Computed values

Calculations on ZnO (space group P6_3mc) doped with 5.9×10²⁰ cm⁻³ of In replacing 1.39% of the Zn atoms (periodic array of neutral dopants, at the undoped r2SCAN lattice, no spin-orbit coupling) with TASK on r²SCAN geometries (remark: not checked against measurements) yield an energy shift upon doping of the lowest component of the split valence band maximum of -0.255 eV, a spectral weight w of the lowest-lying state split from the VB edge of 8 %, a valence band edge shift due to doping (second split component from the bottom) of 0.009 eV and a spectral weight of the second-lowest VBM-derived level of 89 %.

With ωB97M-V//ωB97X-D3(BJ), we obtain for gaseous Si(NMe2)(OiPr) (name: (dimethylamido)(isopropoxo)silicon) (remark: not checked against measurements) an IP_ad of 7.93 eV.

Calculations on an O atom (bonded to C and Si; one of 2 alike) of intact adsorbed Si(OEt)4 on bare Ir(111) (coverage 0.98 per nm²) with r²SCAN ΔSCF on r²SCAN+rVV10 geometries (remark: its lab check passed, but had no case like this) yield a binding energy of the O 1s photoemission line (zero at the Fermi level, calibrated using one measured line) of 532.18 eV.

With ωB97M-V//PBE0-D3(BJ), we obtain for the gas-phase reaction TeMe(NCO) → TeMe + NCO (remark: not checked against measurements; spin-orbit coupling is treated only roughly) a BDE at 298 K of 245.4 kJ mol⁻¹, a Gibbs energy change on reaction at 298 K and 1 bar of 203 kJ mol⁻¹, a Gibbs energy change on reaction at 500 K and 1 bar of 172 kJ mol⁻¹ and a Gibbs energy change on reaction at 700 K and 1 bar of 141 kJ mol⁻¹.

With RPBE on PBEsol geometries, we obtain for N on an interstitial site at the 90° (edge) 1/2⟨110⟩ dislocation in cubic rhodium (Rh) (No. 225) (Burgers vector 1/2⟨110⟩, line along ⟨112⟩, glide plane (111), one defect per 9.3 Å of line) (remark: the same calculation in r2SCAN missed its lab check in other metals) a defect–dislocation binding energy, positive for attraction of 1.09 eV.

Calculations on the surface step H2* + Br* → HBr* + H* over Al-terminated Al3Ta(110) with harmonic transition-state theory on rev-vdW-DF2 (remark: this method missed its lab check on barriers) yield a log10 of the forward rate constant in s⁻¹ at 200 °C, per site at unit coverages of -5.8, a log10 of the forward rate constant in s⁻¹ at 300 °C, per site at unit coverages of -3.1, a log10 of the forward rate constant in s⁻¹ at 400 °C, per site at unit coverages of -1.1 and a log10 of the reverse rate constant in s⁻¹ at 300 °C, per site at unit coverages of 12.3.

Calculations on the gas-phase reaction Ti(iPr)(OMe)3 → TiH(OMe)3 + propene with CCSD(T)//PBE0-D3(BJ) (remark: not checked against measurements) yield a ΔH^‡(298 K), single step of 147.6 kJ mol⁻¹.

With r²SCAN-D4//ωB97X-D3(BJ), we obtain for gaseous GeHF2 (name: difluorogermyl radical) (remark: not checked against measurements) a first vertical ionization energy of 10.24 eV, an IP_ad of 9.09 eV, an electron affinity at the fixed neutral geometry of 1.82 eV, an adiabatic electron affinity of 2.50 eV and a vertical detachment energy of the anion of 2.92 eV.

With rev-vdW-DF2//r²SCAN+rVV10, we obtain for the reaction Sn* + F* + Al(CH3)3(g) → Sn(CH3)* + AlF(CH3)2(g) at a top Sn atom (originally bonded to 6 F) on SnF4(001) (1.65 nm² cell) (remark: not checked against measurements) a reaction energy of the ligand's uptake of -2.07 eV.

Calculations on the reaction O-[C4H12NSi]* + HfCl4 → O-HfCl3* + [C4H12NSi]Cl at a full inhibitor layer of bis(dimethylamino)dimethylsilane (bound by SiMe2(NMe2)2 + H* → SiC4H12N* + C2H7N; 1.7 per nm²), less one molecule per cell, on amorphous HfO2 with 6.7 OH per nm² (1.19 nm² cell, gas at 10 Pa) with transition-state theory on rev-vdW-DF2//r²SCAN+rVV10 (remark: not checked against measurements; from a constrained structure, not a true saddle; one patch of a glass that a learned potential made; other bonds change too; with estimated vibrations) yield a lg(k/s⁻¹) for the reaction starting from the adsorbed state, 250 °C of -3.2.

Calculations on P42/nmc-phase ZrO2 whose cation sites are 6.25% In and whose O sites are 1.56% vacant, the vacancies compensating the dopant (clamped to the polar phase's (001) plane at -2% biaxial strain, in its own lowest orientation, one quasi-random Zr30In2O63 cell) with HSE06 on r²SCAN+rVV10 geometries (remark: not checked against measurements) yield a computed band gap (counting any defect levels) of 5.25 eV.

Calculations on the reaction Al(C2H5)(acac)* → Al(C2H5)* + acac* on Al-terminated θ-CuAl2(001) (acac: acetylacetonate) with harmonic transition-state theory on rev-vdW-DF2 (remark: this method missed its lab check on barriers; the surface itself rearranges; DFT didn't follow the whole path) yield a log10 of the reverse rate constant in s⁻¹ at 300 °C, per site at unit coverages of 8.7.